Simulation summary

crystal & space group & system & theory & longitudinal modulus used as AMSET input [GPa] \\
\hline
antiperovskite BiMg₃N & - & temperature: 600, bands: hse06, carriers: holes, doping: 19 & strained cells' stresses (r2SCAN+rVV10) & 167 \\
cubic Bi₃LaSr₃ & P2₁3 & temperature: 600, bands: hse06, carriers: electrons, doping: 19 & strained cells' stresses (r2SCAN+rVV10) & 69 \\